* Si (elemental silicon), (Au_Si–In_Si) defect complex, total spin moment of 1 μB in the -1 charge state and 0 μB in the -2 charge state: HISS + one-dimensional multiphonon theory with HSE06 coupling (remark: such values missed their lab check badly, and real capture can be far faster) direct MPE electron capture cross section at room temperature (initial charge -1) 4.7e-17 cm²
* isolated neutral V–Fe diatomic system, lowest state found, E(AB) − E(A) − E(B): scalar-relativistic CCSD(T) (remark: not checked against measurements; less sure, as one determinant describes the pair poorly) E_int at R = 1.3 Å 6.264 eV, E_int at R = 1.4 Å 2.259 eV, E_int at R = 1.5 Å 0.215 eV, E_int at R = 1.6 Å -0.708 eV
* Si at the Σ5 (310)[001] symmetric tilt grain boundary in fcc Cu, one solute atom per 0.81 nm²: DFT (r2SCAN) (remark: not checked against measurements) surface segregation energy from a substitutional site in bulk Cu, solute at its most stable site on either fracture surface (negative if bound) -0.47 eV
* 4H-carborundum, (O_C–V_Si) defect complex, 4H polytype, charge +1, spin 3/2, on the hexagonal site of C and the quasi-cubic site of Si, about Cs symmetry, nucleus: Si with 4 C at 1.84 to 1.89 Å, 1.84 Å from the atom with the most spin, mean of 3 alike: r²SCAN on HSE06 geometries (remark: a state with opposed spins is lower; not HSE06's ground state) local spin population from Voronoi analysis 0.005 electrons
* wurtzite AlN with Sc on 16.7% of the cation sites, with the dopants filling whole columns along c, stress-free, Al40Sc8N48 cell, lowest unconstrained path found for polarization reversal in 48 formula units: DFT (r2SCAN) (remark: not checked against measurements) polarization switching barrier 79.0 meV per formula unit
* amorphous indium gallium oxide (3:1 In:Ga) with one O replaced by N, fourfold O site in the pristine host, with Ga at 1.95 Å and In at 2.14, 2.26 and 2.45 Å: HISS (remark: a learned potential made the glass; not checked against measurements, and a related check on crystals missed; a single hole may be bound too weakly; one site in one model) defect correlation energy U_eff 0.01 eV
* α-cristobalite SiO2(101) with 4.9 single silanols per nm², etch step (*O)3Si(NH2) + H2O(g) → (*O)2Si(NH2)(OH) + *OH (H2O breaking the Si-O back bond), 1.63 nm² cell: HSE06-D3(BJ)//r²SCAN+rVV10 with a ωB97M-V cluster correction (remark: not checked against measurements) initial-state adsorption energy Ead (negative for binding) -0.52 eV, product energy relative to the separated reactants 0.55 eV
* isolated HfO2(011) slab of 8 cation layers cleaved from the bulk polar orthorhombic Pmn21 phase, surfaces labeled by the direction of P in the as-cut film, nothing adsorbed, axes of the 3.4 × 5.1 × 3.8 Å cell: PBEsol on r²SCAN+rVV10 geometries (remark: not checked against measurements) E(parent bulk) − E(monoclinic P21/c bulk) 115.1 meV per cation
* Ca5Cu2Cd (I4/mcm, No. 140), structure optimized with r2SCAN: LAK + Boltzmann transport with a constant mean free path (remark: not checked against measurements) orbital contribution to the transverse MR ratio (3-axis avg., B·λ = 100 T·nm) 6.8 %, orbital contribution to the transverse MR ratio (3-axis avg., B·λ = 1000 T·nm) 140 %, ordinary (orbital) longitudinal magnetoresistance averaged over three axes at a field–mean-free-path product of 100 T nm 3.8 %, ordinary (orbital) longitudinal magnetoresistance averaged over three axes at a field–mean-free-path product of 1000 T nm 53 %
* gaseous MgH(OiPr), name: hydrido(isopropoxo)magnesium: ωB97M-V//ωB97X-D3(BJ) O 2p AO contribution to the ionized MO (vertical ionization) 68 %, H 1s AO contribution to the ionized MO (vertical ionization) 15 %, C 2p AO contribution to the ionized MO (vertical ionization) 12 %, r_rms of the orbital vacated on vertical ionisation 1.4 Å
* rutile TiO2 supercell (8 formula units) containing 1 oxygen vacancy and 2 Y substituting for Ti, lowest-energy config. found, fully strained (101) epi film on IrO2, SG P1, ideal rutile a, b, c axes: r²SCAN+rVV10 (remark: not checked against measurements; the rutile cell is partly reconstructed) lattice constant a 4.662 Å, lattice parameter b 4.482 Å, lattice constant c 3.218 Å, volume per f.u. 33.28 Å³, maximum deviation of the cell angles from 90° 7.1 degrees
* (0001) surface of β-Si3N4 terminated by F (6.0 nm⁻²) and NH (6.0 nm⁻²), etch step (*N)2(*NH)SiF + H2O(g) → (*N)2SiF(OH)···*NH2 (H2O adding across the Si-N back bond (to *NH)), simulation cell of 1.50 nm²: transition-state theory on HSE06-D3(BJ)//r²SCAN+rVV10 with a ωB97M-V cluster correction (remark: r2SCAN+rVV10 missed its lab check on barriers) common logarithm of the rate in s⁻¹ per empty site for crossing the barrier from the gas at 1 Torr and 25 °C -21.6, common logarithm of the rate in s⁻¹ per empty site for crossing the barrier from the gas at 1 Torr and 250 °C -11.6, common logarithm of the rate in s⁻¹ per empty site for crossing the barrier from the gas at 1 Torr and 600 °C -6.2, base-10 logarithm of the first-order rate constant in s⁻¹ for reaction of the adsorbed reactant at 25 °C -17.6, base-10 logarithm of the first-order rate constant in s⁻¹ for reaction of the adsorbed reactant at 250 °C -5.4, base-10 logarithm of the first-order rate constant in s⁻¹ for reaction of the adsorbed reactant at 600 °C 1.0
* HfSb (Cmcm, No. 63), r²SCAN geometry, a < b < c setting: r²SCAN + Boltzmann transport with a constant mean free path (remark: this method missed its lab check; the mean Hall coefficient's sign depends on the scattering that is assumed) low-field ordinary Hall constant at 295 K for a field applied along the a direction (positive if hole-like) 1.25 ×10⁻¹⁰ m³/C, ordinary low-field Hall coefficient RH for B ∥ b at 295 K (negative for electrons) 6.61 ×10⁻¹⁰ m³/C, ordinary Hall coefficient R0 in the low-field limit (T = 295 K, H ∥ c, negative for electrons) 2.02 ×10⁻¹⁰ m³/C, directionally averaged low-field Hall coefficient R0 at T = 295 K 3.29 ×10⁻¹⁰ m³/C
* amorphous multicomponent oxide with In, Ga and Zn cations in a mole ratio of 2:1:2, H atom (neighbours Ga at 1.75 Å (which has 4 O), Ga at 1.87 Å (4 O); nearest O at 2.56 and 2.60 Å) at an O vacancy holding one H (charge 0; as H on metal; the missing O was bonded to 2 In and 1 Ga; nearest metals Ga at 1.6 Å, In at 1.8 Å, In at 3.2 Å, Ga at 3.2 Å and Zn at 3.5 Å): LAK on r²SCAN geometries (remark: not checked against measurements; a learned potential made the glass; this form is never the stable one in HSE06) ¹H Fermi contact hyperfine coupling 106 MHz, ¹H HFCC (smallest-magnitude principal component) 102 MHz, ¹H A-tensor principal value (middle by absolute value) 103 MHz, largest-magnitude principal value of the ¹H hyperfine tensor 112 MHz
* hydroxyl-terminated monoclinic ZrO2(-111) with 2.3 terminal and 2.3 bridged OH per nm² plus 2.3 coadsorbed H2O per nm², band of the wag of OH2 bonded to Zr (mixed with the rock of OH2 bonded to Zr; 3 modes per cell), in-plane cell area of 1.3 nm²: r²SCAN+rVV10 (remark: such values missed their lab check in r2SCAN+rVV10) position of the band's lowest-lying mode in the harmonic approximation 1048 cm⁻¹, max. harmonic freq. in the band 1053 cm⁻¹
* molybdenite (moly disulfide) (P63/mmc, No. 194), point defect Ru_Mo: r²SCAN+rVV10 (remark: the spin is unsure; a lower state may be missing) number of unpaired electrons in the -1 charge state 1, on-site magnetic moment of Ru in the -1 charge state, integrated over the PAW sphere 0.28 Bohr magnetons